Within r²SCAN+rVV10, defect chalcopyrite HgAl₂Se₄ is found to have an energy of formation of -0.8 eV/atom. Within r2SCAN, ZrFeP in Pnma is found to have a volume of 15 Å³/atom. MgHfN₂ in I4₁/amd was studied in r²SCAN+rVV10, where its density-of-states mass of the electrons equals 0.37 mₑ, its electron mass in the lightest direction equals 0.20 mₑ, its electron mass in the heaviest direction equals 1.36 mₑ, its electrons' distance to the next band at their edge equals 2.43 eV, its density-of-states mass of the holes equals 1.35 mₑ and its hole mass in the lightest direction equals 0.59 mₑ. Within r2SCAN, LiMgPdGe in F4̄3m is found to have a width of the clear window above the lowest plasmon of 0.30 eV, a width of the hyperbolic range of photon energy of 0.00 eV, a chroma C* of 45, a lightness L* of 48, a redness a* of 33 and a yellowness b* of -30. Within r²SCAN, of the electrons alone, at long wavelengths, TaO(AsO₄) in Cc is found to have a refractive index of 1.962 and a birefringence of 0.233. RbNa₂CuO₂ in Pnnm was studied in r2SCAN, where its density equals 3.54 g/cm³, its energy above competing phases equals -13 meV/atom and its cohesive energy equals 3.30 eV/atom. Na₄Ti₁₁O₂₄ in C2/m was studied in r2SCAN (remark: without LO-TO splitting), where its top optical phonon equals 1005 cm-1. PbSn₂O₆ in Cm was studied in HSE06, where its calculated least direct gap equals 2.22 eV. Y₂O₂(O₂) in C2/m was studied in G0W0 with the Bethe-Salpeter equation (from r²SCAN), where its energy of the lowest direct exciton by G0W0 and the Bethe-Salpeter equation equals 4.85 eV and its calculated binding energy of the exciton that the optical gap counts equals 1.86 eV. Rb2NaBiF6 in Fm-3m was studied in HSE06, of the electrons alone, at long wavelengths, where its birefringence equals 0.000 and its refractive index equals 1.470. BiGeSbSe4 in R3m was studied in r²SCAN+rVV10, where its net moment equals 0.0 μB/atom. InCrS₃ in R3c was studied in r²SCAN+rVV10, where its largest atomic moment equals 2.72 μB, its magnetisation equals 0.00 T and its lead of parallel spins over the best other order equals -1.1 meV per magnetic atom. LiInTeI₂ in Pmmn was studied in r²SCAN+rVV10, where its net moment equals 0.0 μB/atom. AgNbMoO₆ in P2₁ was studied in r2SCAN, where its calculated Kane energy of the transition across the least direct gap equals 0.11 eV. Sn2SeS in R3m was studied in r2SCAN, where its density equals 5.42 g/cm³, its energy above competing phases equals 71 meV/atom and its cohesive energy equals 3.40 eV/atom. LiYH2O in P4/mbm was studied in r2SCAN, where its calculated band gap equals 1.6 eV. SrNi₂P₂ in I4/mmm was studied in r2SCAN, where its plasma energy in r2SCAN equals 4.93 eV, its resistivity at 300 K of a square wire 8 nm wide in r2SCAN equals 32.4 μΩ cm, its phonon-limited resistivity at 77 K by Ziman's formula in r2SCAN equals 4.82 μΩ cm, its rise of the phonon-limited resistivity with temperature at 300 K in r2SCAN equals 0.37 % per K, its Drude lifetime of the electrons at 300 K equals 6.7 fs and its ratio of the highest to the lowest resistivity by direction in r2SCAN equals 2.63. antimony selenoiodide (SbSeI) in P3m1 (gap: own, wavelength: 589, thickness: 500) was studied in r²SCAN+D4, where its birefringence at 589 nm equals 0.549. NaLiS in P4/nmm was studied in HSE06, where its calculated band gap equals 4.2 eV. Li₂FeInO₄ in Amm2 was studied in r2SCAN, where its net moment equals 0.0 μB/atom. Rb₂LiYF₆ in Fm3̄m was studied in HSE06, where its calculated least direct gap equals 9.22 eV, its density equals 3.97 g/cm³ and its energy above competing phases equals 33 meV/atom. Within r²SCAN with independent particles and HSE06's gap, at 589 nm, Ba7Be2O6Te3 in R-3m is found to have a birefringence at 589 nm, if that lies below the direct gap of 0.033 and a refractive index at 589 nm, if that lies below the direct gap of 2.16. Ca₂GaGe in Amm2 was studied in r2SCAN, where its volume equals 25 Å³/atom. CuTe2Cl in P21/c was studied in r²SCAN+rVV10, where its density-of-states mass of the electrons equals 0.73 mₑ, its electron mass in the lightest direction equals 0.47 mₑ, its electron mass in the heaviest direction equals 1.70 mₑ, its electrons' distance to the next band at their edge equals 0.66 eV, its density-of-states mass of the holes equals 4.24 mₑ and its hole mass in the lightest direction equals 0.82 mₑ. Within r2SCAN, Sr2NBr in R-3m is found to have a net moment of 0.0 μB/atom. Within r2SCAN, thallium antimony sulfide (TlSbS₂) in P1̄ is found to have an energy of formation of -0.4 eV/atom. Within r2SCAN, LiBa₂CuTe₄ in P4̄m2 is found to have a least plasma energy over polarisations of 0.09 eV, a share of sunlight that a flat surface absorbs of 56 %, a plasmonic quality −ε1/ε2 at 633 nm of 0.00, a reflectance at 633 nm of 15 % and a transmittance of daylight through a film 10 nm thick of 79 %. SrRh₄Ge₆ in P6̄m2 (wavelength: 633, thickness: 10) was studied in PBEsol, where its mean absorption of a small sphere in water from 700 to 1350 nm equals 4.7 μm² per μm³ and its mean ε2 of the transitions between bands from 800 to 2500 nm equals 50.9. KNa₄LiBi₂ in R3̄m was studied in r²SCAN+rVV10, where its volume equals 28 Å³/atom. Within HSE06, CaNbO₃(OH) in Pca2₁ is found to have a calculated band gap of 4.8 eV. BaSrSnO₄ in I4mm was studied in a calculation of effective masses (r²SCAN on HSE06's structure, without spin-orbit coupling), where its hole mass in the lightest direction equals 1.24 mₑ, its hole mass in the heaviest direction equals 3.23 mₑ, its holes' distance to the next band at their edge equals 0.31 eV, its electrons' least distance to the next band, among the states near their edge equals 1.43 eV, its holes' least distance to the next band, among the states near their edge equals 0.15 eV and its distance from the electrons' edge to the other spin's equals 0.00 eV. Zr₂TcAu in P4/mmm was studied in r2SCAN, where its volume equals 19 Å³/atom.